With LC-ωPBE-D3(BJ)/SMD//B3LYP-D4, we obtain for the aqueous cleavage of the Si-O bond of Si(C2H5)(CH3)2-OSiH3 (a cluster model of a silylated oxide or low-k film) by acid hydrolysis with H3O⁺ (3 further explicit waters, etchant at 1 mol/L, an alternative to the lowest path found, associative path) (remark: this method missed its lab check; probably too high, as the hydronium must stay beside the bond) a maximum Gibbs energy rise from the reactants or any minimum to a later transition state at 25 °C of 104.3 kJ mol⁻¹. With r2SCAN-D4/SMD//B3LYP-D4, we obtain for the aqueous cleavage of the Si-Cl bond of Si(SiH3)3-Cl (a cluster model of silicon after a halogen's etch) by OH⁻ (6 further explicit waters, etchant at 1 mol/L, an alternative to the lowest path found, associative path) (remark: this method missed its lab check; rough, as a constrained structure stands in for a saddle) a maximum Gibbs energy rise from the reactants or any minimum to a later transition state at 25 °C of 31.9 kJ mol⁻¹. With r2SCAN-D4/SMD//B3LYP-D4, we obtain for the aqueous cleavage of the Zn-O bond of Zn(OH)(H2O)2-OSn(OH)3 (a cluster model of an oxide of In, Ga, Zn or Sn, such as IGZO or ITO) by H2O2 (keeping its O-O bond) (3 further explicit waters, etchant at 1 mol/L, a path on which the metal first binds the new group) (remark: this method missed its lab check; the metal has fewer neighbors than in many solids, so may react far more easily than its film; the metal may hold too few waters; ωB97M-V's barriers on metals are below measured ones; forms with a further bridge, which can be much lower, were left out) a maximum Gibbs energy rise from the reactants or any minimum to a later transition state at 25 °C of 36.3 kJ mol⁻¹ and a log10 of the Eyring rate constant per bond (s⁻¹) at 25 °C and 1 M etchant of 6.4. Calculations on wet-etch hydrolysis of the Si-O bond of Si(CH2OH)(OH)2-OSiH3 by water with H3PO4 as helper (cluster stand-in for a low-k film or silane monolayer) (3 further explicit waters, etchant at 1 mol/L, associative path) with ωB97M-V/SMD//B3LYP-D4 (remark: this method missed its lab check) yield a maximum Gibbs energy rise from the reactants or any minimum to a later transition state at 25 °C of 76.1 kJ mol⁻¹, a log10 of the Eyring rate constant per bond (s⁻¹) at 25 °C and 1 M etchant of -0.5 and a log10 of the bimolecular Eyring rate constant per bond (L mol⁻¹ s⁻¹, 25 °C, dilute limit) of -0.5. Calculations on the aqueous cleavage of the Si-O bond of Si(OH)3-OSi(OH)3 (a cluster model of SiO2) by HF (2 further explicit waters, etchant at 1 mol/L, associative path) with ωB97M-V/C-PCM//B3LYP-D4 (remark: this method missed its lab check) yield a maximum Gibbs energy rise from the reactants or any minimum to a later transition state at 25 °C of 65.2 kJ mol⁻¹ and a log10 of the Eyring rate constant per bond (s⁻¹) at 25 °C and 1 M etchant of 1.4. With LC-ωPBE-D3(BJ)/SMD//B3LYP-D4, we obtain for the aqueous oxidation of the Si-Si bond of SiF-Si at a corner of a ten-atom cage cut from silicon and capped with H, as on a (111) face (a cluster model of silicon) by peracetic acid with HF (3 further explicit waters, etchant at 1 mol/L, its parts already together, multistep oxidation) (remark: this method missed its lab check) a maximum Gibbs energy rise from the reactants or any minimum to a later transition state at 25 °C of 102.2 kJ mol⁻¹ and a per-bond log10 TST rate (rate in s⁻¹) for 1 M preassociated etchant at T = 25 °C of -5.1. Calculations on the aqueous cleavage of the Si-O bond of Si(OSiH3)(OH)2-OSiH3 (a cluster model of SiO2) by water (1 further explicit water, in pure water, associative path) with PBE0-D3(BJ)/SMD//B3LYP-D4 (remark: this method missed its lab check) yield a maximum Gibbs energy rise from the reactants or any minimum to a later transition state at 25 °C of 108.9 kJ mol⁻¹ and a common logarithm of the transition-state theory (TST) rate per bond per second in pure water at 25 °C of -6.3. Calculations on the aqueous-phase hydrolysis of the Si-Ge linkage by water in the Si(GeH3)(OH)2-GeH3 cluster representing SiGe (no further explicit waters, etchant at 1 mol/L, direct path with no adduct) with ωB97M-V/C-PCM//B3LYP-D4 (remark: this method missed its lab check; ωB97M-V's barriers for Ge and SiGe are far above those from measured etch rates) yield a maximum Gibbs energy rise from the reactants or any minimum to a later transition state at 25 °C of 127.3 kJ mol⁻¹ and a common logarithm of the transition-state theory (TST) rate per bond per second in pure water at 25 °C of -9.5. With DLPNO-CCSD(T)/CBS//B3LYP-D4 plus ωB97M-V/SMD solvation, we obtain for the aqueous cleavage of the Si-Si bond of Si(SiH3)(OH)2-SiH3 (a cluster model of silicon) by water (2 further explicit waters, in pure water, an alternative to the lowest path found, direct path with no adduct) (remark: this method missed its lab check) a maximum Gibbs energy rise from the reactants or any minimum to a later transition state at 25 °C of 116.1 kJ mol⁻¹. With ωB97M-V/SMD//B3LYP-D4, we obtain for the aqueous-phase reaction SiF3-Si(SiH3)(GeH3)2 + H2O (Si–Si cleavage, SiGe cluster model) (3 further explicit waters, in pure water, associative path) (remark: this method missed its lab check) a maximum Gibbs energy rise from the reactants or any minimum to a later transition state at 25 °C of 73.1 kJ mol⁻¹ and a common logarithm of the transition-state theory (TST) rate per bond per second in pure water at 25 °C of 0.0. Calculations on HF2⁻-mediated Si–O bond scission in the SiO2 model cluster Si(OH)2F-OSiH3 in water (2 further explicit waters, etchant at 1 mol/L, an alternative to the lowest path found, associative path) with r2SCAN-D4/SMD//B3LYP-D4 (remark: this method missed its lab check) yield a maximum Gibbs energy rise from the reactants or any minimum to a later transition state at 25 °C of 30.8 kJ mol⁻¹. With PBE0-D3(BJ)/SMD//B3LYP-D4, we obtain for aqueous-phase Ga–N bond scission by HF + H3O⁺ in the GaN model cluster GaF2(H2O)-NHGa(OH)2(H2O) (3 further explicit waters, etchant at 1 mol/L, its parts already together, a path on which the metal first binds the new group) (remark: this method missed its lab check; the metal has fewer neighbors than in many solids, so may react far more easily than its film; the metal may hold too few waters; ωB97M-V's barriers on metals are below measured ones; forms with a further bridge, which can be much lower, were left out) a maximum Gibbs energy rise from the reactants or any minimum to a later transition state at 25 °C of 66.8 kJ mol⁻¹ and a per-bond log10 TST rate (rate in s⁻¹) for 1 M preassociated etchant at T = 25 °C of 1.1. Calculations on the aqueous oxidation of the Ge-Si bond of Ge(SiH3)2(OH)-SiH3 (a cluster model of SiGe) by ClO⁻ (3 further explicit waters, etchant at 1 mol/L, multistep oxidation) with LC-ωPBE-D3(BJ)/SMD//B3LYP-D4 (remark: this method missed its lab check; only the oxidant's O transfer was searched, and its Cl transfer may be much faster; ωB97M-V's barriers for Ge and SiGe are far above those from measured etch rates) yield a maximum Gibbs energy rise from the reactants or any minimum to a later transition state at 25 °C of 58.2 kJ mol⁻¹ and a log10 of the Eyring rate constant per bond (s⁻¹) at 25 °C and 1 M etchant of 2.6. With ωB97M-V/C-PCM//B3LYP-D4, we obtain for aqueous Hf–N bond cleavage by HF and H3O⁺ in the HfF3-NH2 cluster model of an oxidized hafnium nitride surface (3 further explicit waters, etchant at 1 mol/L, its parts already together, a path on which the metal first binds the new group) (remark: this method missed its lab check; the metal has fewer neighbors than in many solids, so may react far more easily than its film; the metal may hold too few waters; ωB97M-V's barriers on metals are below measured ones) a maximum Gibbs energy rise from the reactants or any minimum to a later transition state at 25 °C of 55.4 kJ mol⁻¹ and a per-bond log10 TST rate (rate in s⁻¹) for 1 M preassociated etchant at T = 25 °C of 3.1. With ωB97M-V/SMD//B3LYP-D4, we obtain for the aqueous cleavage of the Cd-Se bond of Cd(OH)(H2O)2-SeH (a cluster model of CdSe) by water (3 further explicit waters, in pure water, hydrolysis) (remark: this method missed its lab check; the metal has fewer neighbors than in many solids, so may react far more easily than its film; the metal may hold too few waters; ωB97M-V's barriers on metals are below measured ones) a maximum Gibbs energy rise from the reactants or any minimum to a later transition state at 25 °C of 55.1 kJ mol⁻¹ and a common logarithm of the transition-state theory (TST) rate per bond per second in pure water at 25 °C of 3.1. Calculations on the aqueous cleavage of the Ge-Si bond of Ge(OH)2-Si on an edge of a ten-atom cage cut from silicon and capped with H, as on a (100) face, with Si elsewhere (a cluster model of SiGe) by water (3 further explicit waters, in pure water, an alternative to the lowest path found, associative path) with ωB97M-V/SMD//B3LYP-D4 (remark: this method missed its lab check; ωB97M-V's barriers for Ge and SiGe are far above those from measured etch rates) yield a maximum Gibbs energy rise from the reactants or any minimum to a later transition state at 25 °C of 132.9 kJ mol⁻¹. Calculations on the aqueous cleavage of the Si-N bond of SiCl(OH)2-NHSiH3 (a cluster model of nitride with leftover Cl) by HF with H3PO4 (3 further explicit waters, etchant at 1 mol/L, its parts already together, associative path) with ωB97M-V/SMD//B3LYP-D4 (remark: this method missed its lab check; ωB97M-V's Si-N barriers are far below those from measured etch rates) yield a maximum Gibbs energy rise from the reactants or any minimum to a later transition state at 25 °C of 47.6 kJ mol⁻¹ and a per-bond log10 TST rate (rate in s⁻¹) for 1 M preassociated etchant at T = 25 °C of 4.5. Calculations on the aqueous cleavage of the Si-N bond of Si(OSiH3)2(NH2)-NHSiH3 (a cluster model of silicon oxynitride) by H2F3⁻ (3 further explicit waters, etchant at 1 mol/L, a second alternative to the lowest path found, associative path) with LC-ωPBE-D3(BJ)/SMD//B3LYP-D4 (remark: this method missed its lab check; ωB97M-V's Si-N barriers are far below those from measured etch rates) yield a maximum Gibbs energy rise from the reactants or any minimum to a later transition state at 25 °C of 48.1 kJ mol⁻¹. Calculations on the aqueous-phase hydrolysis of the Si-O linkage by water in the Si(OSiH3)F2-OSiH3 cluster representing SiO2 (6 further explicit waters, in pure water, an alternative to the lowest path found, associative path) with PBE0-D3(BJ)/SMD//B3LYP-D4 (remark: this method missed its lab check) yield a maximum Gibbs energy rise from the reactants or any minimum to a later transition state at 25 °C of 46.7 kJ mol⁻¹. With ωB97M-V/C-PCM//B3LYP-D4, we obtain for the aqueous cleavage of the Si-H bond of Si(OH)-H on an edge of a ten-atom cage cut from silicon and capped with H, as on a (100) face (a cluster model of silicon) by acid hydrolysis with H3O⁺ (3 further explicit waters, etchant at 1 mol/L, direct path with no adduct) (remark: this method missed its lab check; probably too high, as the hydronium must stay beside the bond) a maximum Gibbs energy rise from the reactants or any minimum to a later transition state at 25 °C of 131.5 kJ mol⁻¹ and a log10 of the Eyring rate constant per bond (s⁻¹) at 25 °C and 1 M etchant of -10.2. With r2SCAN-D4/SMD//B3LYP-D4, we obtain for the aqueous cleavage of the Si-Ge bond of Si(GeH3)(OH)2-GeH3 (a cluster model of SiGe) by HF (2 further explicit waters, etchant at 1 mol/L, an alternative to the lowest path found, associative path) (remark: this method missed its lab check; ωB97M-V's barriers for Ge and SiGe are far above those from measured etch rates) a maximum Gibbs energy rise from the reactants or any minimum to a later transition state at 25 °C of 62.0 kJ mol⁻¹. Calculations on the oxidation of the germanium model compound Ge(OH)2F–GeH3 at its Ge–Ge bond with AcOOH in water (3 further explicit waters, etchant at 1 mol/L, multistep oxidation) with LC-ωPBE-D3(BJ)/SMD//B3LYP-D4 (remark: this method missed its lab check; ωB97M-V's barriers for Ge and SiGe are far above those from measured etch rates) yield a maximum Gibbs energy rise from the reactants or any minimum to a later transition state at 25 °C of 133.0 kJ mol⁻¹ and a log10 of the Eyring rate constant per bond (s⁻¹) at 25 °C and 1 M etchant of -10.5. With PBE0-D3(BJ)/SMD//B3LYP-D4, we obtain for the aqueous oxidation of the Zn-Te bond of Zn(OH)(H2O)2-TeH (a cluster model of ZnTe) by H2O2 (3 further explicit waters, etchant at 1 mol/L, multistep oxidation) (remark: this method missed its lab check; the metal has fewer neighbors than in many solids, so may react far more easily than its film; the metal may hold too few waters; ωB97M-V's barriers on metals are below measured ones) a maximum Gibbs energy rise from the reactants or any minimum to a later transition state at 25 °C of 85.9 kJ mol⁻¹ and a log10 of the Eyring rate constant per bond (s⁻¹) at 25 °C and 1 M etchant of -2.3. With ωB97M-V/C-PCM//B3LYP-D4, we obtain for the aqueous cleavage of the Si-O bond of Si(OH)2-O in the ring Si(OH)2O(SiH2O)3 (a cluster model of SiO2) by HF with HCl (3 further explicit waters, etchant at 1 mol/L, its parts already together, associative path) (remark: this method missed its lab check) a maximum Gibbs energy rise from the reactants or any minimum to a later transition state at 25 °C of 58.0 kJ mol⁻¹ and a per-bond log10 TST rate (rate in s⁻¹) for 1 M preassociated etchant at T = 25 °C of 2.6.